First-principles data

- tungsten mononitride in Pm-3m, no. 221, single additional Os atom, having taken the site of one W, which it pushed off: DFT (r2SCAN) partial charge on osmium from Bader analysis 0.58 e, μ(Os) 0 μB, relaxation volume 7.4 Å3, nearest Os–N separation 2.04 angstrom
- TaN in P-62m, Os on Ta's site, the lowest of the inequivalent sites: DFT (r2SCAN) partial charge on osmium from Bader analysis 0.07 e, μ(Os) 0 μB, relaxation volume -0.3 Å3, nearest Os–N separation 2.06 angstrom, nearest Os–Ta separation 2.46 angstrom
- Ir in Fm-3m, Os migration by the vacancy mechanism, on Ir's site, paired with a vacancy of Ir: DFT (r2SCAN) Bader charge of Os in the lowest-energy configuration 0.34 e, magnetic moment of Os in the lowest-energy state 0 μB, defect relaxation volume in the ground state -5.5 Å3, d_min(Os-Ir) in the lowest-energy configuration 2.68 angstrom
- ruthenium in P63/mmc, no. 194, vacancy-mediated migration of Os, on Ru's site, paired with a vacancy of Ru: DFT (r2SCAN) q_Bader(Os) at the transition state -0.04 e, μ(Os) at the transition state 0 μB, V_rel (saddle point) -1.1 Å3, minimum Os-Ru distance at the transition state 2.45 angstrom